Li5AgCu4 (space group Cmmm) by DFT-LDA → ΔH_f -0.03 eV per atom
rhombohedral Mg₂GeZn₂O₅ (space group R3m) by MACE-MPA-0 (machine-learned potential) → ΔH_f -1.87 eV per atom
monoclinic Cs₂LaBiTe₄ (space group P2/m) by r2SCAN meta-GGA → ΔH_f -1.25 eV per atom
rhombohedral ZnCd₅Te₆ (space group R3) by r2SCAN meta-GGA → ΔH_f -0.56 eV per atom
orthorhombic TaNb₂AsP₂ (space group Imm2) by rSCAN (remark: doubtful: it includes the strain energy of another functional's geometry) → ΔH_f -0.97 eV per atom
monoclinic ZnCdSSe (space group Cm) by rev-vdW-DF2 → ΔH_f -0.71 eV per atom
trigonal Nb₂WVC₄ (space group P3m1) by DFT-LDA → ΔH_f -0.17 eV per atom
tetragonal MgScV₂N (space group P4/mmm) by MS-PBEl → ΔH_f -0.41 eV per atom